First-principles data

ULi<sub>2</sub>O<sub>4</sub> (I4/mmm) by BLYP -> mean electronic dielectric constant ε<sub>∞</sub> 4.069, direction-averaged n(0) 2.017, Δn (n<sub>e</sub> − n<sub>o</sub>) -0.293
Zn<sub>2</sub>Sb<sub>2</sub>O<sub>7</sub> (C2/c), on the lattice of Zn2V2O7 by DFT (PBEsol) (remark: doubtful) -> mean electronic dielectric constant ε<sub>∞</sub> 4.719, direction-averaged n(0) 2.172
Pd<sub>2</sub>Rb<sub>4</sub>SeS<sub>3</sub> (Cm) by DFT (PBEsol) -> mean electronic dielectric constant ε<sub>∞</sub> 5.910, direction-averaged n(0) 2.431
BaTa2O6 (C2/m) by DFT (PBEsol) -> mean electronic dielectric constant ε<sub>∞</sub> 3.952, direction-averaged n(0) 1.988
WLu<sub>5</sub>YO<sub>12</sub> (P1) by r2SCAN meta-GGA -> mean electronic dielectric constant ε<sub>∞</sub> 4.358, direction-averaged n(0) 2.087
SrPbSn2O6 (R3) by DFT (PBEsol) -> mean electronic dielectric constant ε<sub>∞</sub> 4.780, direction-averaged n(0) 2.186, Δn (n<sub>e</sub> − n<sub>o</sub>) -0.013
KClF2 (R-3m) by r2SCAN meta-GGA -> mean electronic dielectric constant ε<sub>∞</sub> 2.038, direction-averaged n(0) 1.427, Δn (n<sub>e</sub> − n<sub>o</sub>) 0.268
IrCdRbBrCl<sub>5</sub> (P1) by DFT (PBEsol) -> mean electronic dielectric constant ε<sub>∞</sub> 3.322, direction-averaged n(0) 1.823
AlGa2AsO7 (Cm), on the lattice of AlGa2PO7 by r²SCAN+D3(BJ) -> mean electronic dielectric constant ε<sub>∞</sub> 3.261, direction-averaged n(0) 1.806
GaLaOSe<sub>2</sub> (Aem2) by DFT (PBEsol) (remark: doubtful) -> mean electronic dielectric constant ε<sub>∞</sub> 8.361, direction-averaged n(0) 2.892
Na<sub>2</sub>HOCl (P2<sub>1</sub>/m) by DFT (PBEsol) -> mean electronic dielectric constant ε<sub>∞</sub> 2.514, direction-averaged n(0) 1.586
K2Ba2GaBO6 (Cm) by HLE16 -> mean electronic dielectric constant ε<sub>∞</sub> 2.701, direction-averaged n(0) 1.643